Crystal & Symmetry & Case & Method & Remark & Result \\
\hline
CaGe$_3$ & I4/mmm & - & r²SCAN & - & K$_0$ 55 GPa \\
In$_2$TeS$_2$ & R3m & - & HSE & - & calculated bandgap 1.50 eV \\
Ba$_3$Bi$_2$TeO$_9$ & P$\bar{3}$c1 & (10$\bar{1}$1) slab & r²SCAN & may be polar & surface formation energy 0.74 J/m^2 \\
NaGdCl$_4$ & P$\bar{1}$ & - & HSE & - & calculated min. direct gap 5.84 eV \\